(NH4)2NaInF6 (No. 225), (110)-oriented surface, terminated by 2 F, with 2 H beneath, from the bulk band edges; hybrid DFT (HSE06); ionization energy 10.0 eV
hafnon (HfSiO4), F–La defect pair (F_O–La_Hf); DFT (r2SCAN) (remark: the host may rearrange around F_O–La_Hf(-2)); transition level above valence band (0/-2) 4.99 eV